Simulation summary

DD-PBE0 gives tetragonal calcium hafnium titanium oxide Ca3HfTiO7 in I4mm (4 GPa) a calculated smallest valence-to-conduction band gap at the same k-point of 4.040 eV.

DFT-LDA gives tetragonal Ir-Pt-Ni-Al compound IrPtNi2Al4 in I4mm an atomic volume of 12.7 Å3/atom.

HSE06 hybrid DFT predicts that tetragonal Ir-Ga-Al compound IrGa4Al in I4/mcm has a ΔHf of -0.42 eV atom⁻¹.

evGW0@PBEsol gives Pb5ZnSe6 in C2/m a calculated electronic band gap of 0.83 eV.

DFT (PBEsol) gives cubic gold bismuth arsenide AuBiAs in P213 a VRH Poisson's ratio of 0.378, a longitudinal wave speed cL in a polycrystal of 3.265 km s⁻¹, a polycrystalline transverse sound velocity of 1.445 km s⁻¹ and a Debye temperature ΘD from the average sound velocity of 169.6 K.

SevenNet-0 (machine-learned potential) gives CoCu2Al3 in P4/mmm (remark: doubtful: it relaxed to a cell whose proportions differ from the given one's by over 8%; without LO-TO splitting) a highest optical phonon frequency at Γ of 305 cm⁻¹.

BEEF-vdW predicts that trigonal tungsten titanium molybdenum sulfide W2TiMoS8 in P3m1 has a ΔHf of -0.94 eV atom⁻¹.

r2SCAN meta-GGA predicts that monoclinic Mg3Y2LuN3O3 in C2/m (fixed Mg3LuSc2N3O3 cell) has a bulk elastic modulus of 260 GPa.

HSE06+D3(BJ) predicts that monoclinic CH3Cl in P21/c (remark: doubtful: the cells may differ in a second way, such as a distortion that only some of them made, so their differences needn't come from the stated change) has a harmonic mean of the directional hole effective masses of 3.582 m₀.

r2SCAN-L gives triclinic magnesium titanium tin oxide Mg4TiSnO8 in P-1 (remark: doubtful: it includes the strain energy of another functional's geometry) a ΔHf of -2.67 eV atom⁻¹.

DFT (PBEsol) predicts that MgMnSi in P4/nmm has a ΔHf of -0.27 eV atom⁻¹.

B1WC gives CBr3F in Pnma (at 6 GPa) a calculated electronic band gap of 4.60 eV.

PET-MAD-S 1.6 (machine-learned potential) gives orthorhombic In-Pb compound In7Pb5 in Pmm2 (+0.75% equibiaxial strain in (001)) an atomic volume of 28.4 Å3/atom.

DFT (PBEsol) gives orthorhombic K2Li4SbAs in Pmm2 ((001) biaxial strain, ε∥ = +2.25%, ε⊥ = 0) a median of the optical transition energies of 3.290 eV, a strain-induced change in total energy of 3.962 meV atom⁻¹ and an avg. in-plane stress (+ = tension) of 1.167 GPa.

r2SCAN+D3(BJ) gives monoclinic C2I4O2Pt2 in C2/c (4 GPa) a calculated electronic band gap of 1.55 eV.

HSE06 hybrid DFT predicts that monoclinic silver cobalt iodide AgCoI4 in C2 has a magnetic moment per atom of 0.00 μ_B/atom.

r2SCAN meta-GGA predicts that Sc4SSe5 in C2/m (+0.8% uniaxial strain along [100]) has a unit cell dimension a of 16.77 angstrom, a unit cell dimension b of 3.817 angstrom, a cell parameter along the c axis of 7.727 angstrom, a ρ_calc of 4.205 g/cc, an average nearest-neighbor distance of 2.637 angstrom and a shortest center-to-vertex distance in the Sc coordination polyhedron of 2.576 angstrom.

DFT-LDA gives hexagonal HfSe2 (hafnium diselenide) in P63/mmc a density of states within about 0.2 eV of the Fermi energy of 0.231 states/eV per atom and an energy per atom referenced to the Pnma structure of 19.34 meV atom⁻¹.

LDA+U gives CoTeCl in C2/m a calculated electronic band gap of 0.79 eV.

DFT (PBEsol) gives orthorhombic CdZn4SeTe4 in Imm2 a lowest zone-center optical phonon frequency (negative if imaginary) of 40.11 cm⁻¹.

SOGGA gives BaVP2 in P4/nmm a density of states within about 0.2 eV of the Fermi energy of 0.769 states/eV per atom, a spin polarization near the Fermi level of 16.97 % and a largest single-site spin moment (m_max) of 0.323 Bohr magnetons.

r2SCAN meta-GGA predicts that Pb4GeSi7 in P3m1 (remark: doubtful: the cell's symmetry or starting geometry may have kept it from a lower structure) has a density of states within about 0.4 eV of the Fermi energy of 0.394 states/eV per atom.

PBEsol+DMFT gives Hf5TaVC3 in P3m1 a largest lasting magnetic moment of any d shell in the paramagnetic regime of 1.628 Bohr magnetons, a maximum instantaneous local moment of a d shell of 2.435 Bohr magnetons and a quasiparticle mass enhancement 1/Z of 1.872.

r2SCAN+rVV10 gives rhombohedral Pb2GeI6 in R-3m a bulk elastic modulus of 15 GPa.